Simulation summary

A C atom (in C10H23MoN3; bonded to 3 H and C; one of 6 alike) of the adsorbed product of the step O-Mo(NtBu)2(NMe2)* + O → O-Mo(NtBu)2(NMeCH2)* + OH (earlier: Mo(NtBu)2(NMe2)2 binds at O-H and loses NMe2 as HNMe2) on α-cristobalite SiO2(101) with 4.9 single silanols per nm² (coverage 0.61 per nm²) was studied in r²SCAN on r²SCAN+rVV10 geometries (remark: the product may have lower forms), where its Bader charge of C (ground state) equals 0.01 e, its Bader charge of C (with the core hole, counting its charge) equals -1.09 e, its adsorbate's gain of Bader electrons with the core hole (which overstates the charge transfer) equals 0.07 and its range of the initial-state C 1s shifts over the like atoms (highest less lowest) equals 0.39 eV. Within rev-vdW-DF2//r²SCAN+rVV10, the reaction [C2H3O2]* + Mo(PhEt)2 → [C2H3O2]Mo(PhEt)* + PhEt (Mo(PhEt)2 = bis(ethylbenzene)molybdenum) at a full inhibitor layer of acetic acid (bound by AcOH → C2H3O2* + ½ H2; 7.4 per nm²) on clean (110) facet of W (simulation cell cross-section 1.48 nm²) (remark: not checked against measurements) is found to have a reaction energy (from the separated reactants to the adsorbed products) of 1.46 eV and a reaction energy (from the separated reactants to the separated products) of 1.45 eV. Within r²SCAN+rVV10, La,F-codoped t-ZrO2 (P42/nmc) with 3.12% La on the cation sublattice and 1.56% F on the anion sublattice (fully relaxed, single Zr31LaO63F SQS) is found to have an effective coordination number of F of 2.9 and a mean bond length of F of 2.228 Å. Within transition-state theory on rev-vdW-DF2//r²SCAN+rVV10, the reaction [C2F3O2]* + Ru(EtCp)2 → EtCp* + [C2F3O2]Ru(EtCp) (Ru(EtCp)2 = bis(ethylcyclopentadienyl)ruthenium) at a full inhibitor layer of CF3COOH (bound by CF3COOH + NH2* → C2O2F3* + NH3; 3.4 per nm²), less one molecule per cell, on amorphous Si3N4, surface groups: 4.3 NH2/nm² + 4.3 NH/nm² (1.16 nm² slab cell, gas phase at 10 Pa) (remark: not checked against measurements; from a constrained structure, not a true saddle; its edge-sharing tetrahedra may be unusually reactive; one patch of a glass that a learned potential made; the slab has a lower form; with estimated vibrations) is found to have a log10 of the rate constant of the reaction from the adsorbed state in s⁻¹ (250 °C) of -34.0. Within PBE0-D3(BJ)//ωB97X-D3(BJ), the gas-phase dissociative electron attachment e⁻ + InH(OtBu) → InH⁻ + OtBu (remark: not checked against measurements) is found to have a thermochemical threshold energy at 0 K of 1.50 eV. Within PBE0-D3(BJ), gaseous HfCl3I is found to have a Hf-Cl distance (centre to ligand) of 2.300 Å, a Hf-I distance (centre to ligand) of 2.671 Å, an intrinsic atomic orbital charge on the central Hf of 1.12 e and a Bader charge on the central Hf of 2.33 e. Within transition-state theory on r²SCAN+rVV10, the reaction MoCl5 → MoCl4* + Cl* at a full inhibitor layer of bis(dimethylamino)dimethylsilane (bound by SiMe2(NMe2)2 → SiC6H17N2* + ½ H2; 1.2 per nm²) on clean (111) facet of Pt (1.67 nm² slab cell, gas phase at 10 Pa) (remark: not checked against measurements; with estimated vibrations) is found to have a Arrhenius activation energy of the reaction from the adsorbed state (400 °C) of 0.23 eV, a log10 of the prefactor of the reaction from the adsorbed state in s⁻¹ (400 °C) of 13.2, a log10 of the rate constant of the reaction from the adsorbed state in s⁻¹ (400 °C) of 11.5, a log10 of the reverse rate constant in s⁻¹ (400 °C) of 11.7 and a log10 of the forward rate per site in s⁻¹, ignoring the reverse reaction (400 °C) of 4.1. Within r²SCAN+rVV10, a free-standing (0001) film of 6 cation layers cut from wurtzite (P63mc) AlN (2×2 cell, with 2 × (OH⁻ added on the positive face and H⁺ added on the negative face) per 33 Å² cell) (remark: not checked against measurements; unsure, as the film's gap is nearly or fully closed in r2SCAN+rVV10; sensitive to the arrangement of H) is found to have a vacuum level at the polarization's positive face minus that at its negative face of -3.04 eV. diffusion of the Ni self-interstitial in bulk MnP-type NiSi was studied in r2SCAN meta-GGA (remark: not checked against measurements; a path might leave an antisite behind), where its migration barrier equals 2.06 eV. Within ωB97M-V//ωB97X-D3(BJ), the gas-phase reaction e + ZrBr4 → ZrBr3 + Br⁺ + 2e (remark: not checked against measurements) is found to have a thermochemical threshold energy at 0 K of 15.77 eV. The Si(i) defect in 4H-SiC (4H, q = +3, S = 1/2, approx. C_3v) was studied in PBEsol on HSE06 geometries (remark: this charge is never the stable one), where its net spin on all the C atoms equals 0.41 electrons and its net spin on all the Si atoms equals 0.59 electrons. dissociation of adsorbed CH3C(CH)CH3 into CH3C(C)CH3* and H* on Si-terminated TaSi2(10-12) was studied in rev-vdW-DF2 (remark: this method missed its lab check), where its activation barrier from the adsorbed reactant equals 0.92 eV. Within DD-PBE0 on HSE06 geometries, interstitial H next to interstitial H in rutile TiO2 [P42/mnm] (charge 0, spin 1, about C1 symmetry, nucleus: H with 1 O at 0.98 Å and 1 Ti at 2.38 Å, part of the defect, 4.92 Å from the atom with the most spin) is found to have an isotropic ¹H hyperfine coupling a of 0.00 MHz, an axial ¹H hyperfine coupling b (A∥ = a + 2b) of 1.10 MHz and a net spin on the atom (in its Voronoi cell) of 0.001 electrons. The Al(i) defect in cubic Y2O3 was studied in r2SCAN meta-GGA, where its Bader charge of the Al atom (defect charge +3) equals 2.54 e. Ni(tmeda)Cl2 + Al(CH3)2Cl → Ni(tmeda)Cl + Al(CH3)2Cl2 with each species adsorbed on Al/Ni-terminated NiAl(110) (tmeda: tetramethylethylenediamine) was studied in harmonic transition-state theory on r²SCAN+rVV10//rev-vdW-DF2 (remark: the same calculation in rev-vdW-DF2 missed its lab check on barriers; the path may rise further; only an estimate, as no saddle converged; further bonds break past the saddle), where its log10 of the forward rate constant in s⁻¹ (200 °C, per site at unit coverages) equals 6.0, its log10 of the forward rate constant in s⁻¹ (300 °C, per site at unit coverages) equals 6.9, its log10 of the forward rate constant in s⁻¹ (400 °C, per site at unit coverages) equals 7.5 and its log10 of the backward rate constant in s⁻¹ (300 °C, per site at unit coverages) equals 2.8. Within HSE06 (relaxed in HSE06), Cl interstitial in amorphous Ga-Zn-O (Ga:Zn = 1:1) (at a site where it rests at charge -1 as a chloride ion, with Cl bonded to Zn at 2.26 Å, Zn at 2.38 Å, Ga at 2.67 Å, Fermi level at the conduction band minimum, against ½Cl2) (remark: a learned potential made the glass; not checked against measurements; one site in one model) is found to have a formation energy (charge -1) of -0.84 eV.